| Formula | Symmetry | Case | Method | Work of adhesion at the interface with Al(001) calculated with the r2SCAN functional [J m⁻²] | Wetting ratio W_ad/2γ with Al(001) (r²SCAN) |
|---|---|---|---|---|---|
| Nb2PS | P-6m2 | partner: Al(001) | DFT (r2SCAN) | 3.74 | 1.74 |